First-principles data

1. Sr6YAl(BO3)6 [R-3], neutral B vacancy, B-rich: r2SCAN defect formation energy 9.09 eV